First-principles data

Task: estimate the r²SCAN result for BaCa2MgSi2O8 (P-3).
Answer: κ_L along the highest-κ direction at 300 K (r2SCAN, BTE) 3.88 W m⁻¹ K⁻¹

Q: What does r²SCAN give for ordered ZnTe0.8Se0.2 (P3m1)?
A: The κ_L along the highest-κ direction at 300 K (r2SCAN, BTE) is 9.93 W m⁻¹ K⁻¹.

Task: estimate the r2SCAN+rVV10 result for ZnBe2Te3 (Cc).
Answer: κ_L along the highest-κ direction at 300 K (r2SCAN, BTE) 19.53 W m⁻¹ K⁻¹

Task: estimate the r2SCAN+rVV10 result for wurtz-stannite Li2CdSnS4.
Answer: κ_L along the highest-κ direction at 300 K (r2SCAN, BTE) 7.47 W m⁻¹ K⁻¹

Q: What does r²SCAN give for MgTeO4 (P2/c)?
A: The κ_L along the highest-κ direction at 300 K (r2SCAN, BTE) is 16.94 W m⁻¹ K⁻¹ and the lattice thermal conductivity enhancement on isotopic purification at 300 K (r2SCAN) is 2.32 %.

Q: What does r²SCAN give for OsSb4 (C2/m)?
A: The κ_L along the highest-κ direction at 300 K (r2SCAN, BTE) is 19.05 W m⁻¹ K⁻¹.

Q: What does r2SCAN+rVV10 give for chalcopyrite CdSiAs2 (I-42d)?
A: The κ_L along the highest-κ direction at 300 K (r2SCAN, BTE) is 7.70 W m⁻¹ K⁻¹.

Task: estimate the r²SCAN result for Ce6WO12 (R-3) (temperature: 300) (remark: without scattering by electrons or spins).
Answer: κ_L along the highest-κ direction at 300 K (r2SCAN, BTE) 4.32 W m⁻¹ K⁻¹, directionally averaged lattice thermal conductivity κ_l at 300 K for a monoisotopic composition (Peierls–Boltzmann equation, r2SCAN) 3.75 W m⁻¹ K⁻¹, phononic thermal conductivity κ_ph parallel to the crystallographic a axis at 300 K from the BTE at the r2SCAN level 3.46 W m⁻¹ K⁻¹, κ_ph(300 K) parallel to b from the Peierls–Boltzmann equation at the r²SCAN level 3.46 W m⁻¹ K⁻¹ and c-axis phonon thermal conductivity κ_ph at T = 300 K (Boltzmann transport equation, r²SCAN meta-GGA) 4.32 W m⁻¹ K⁻¹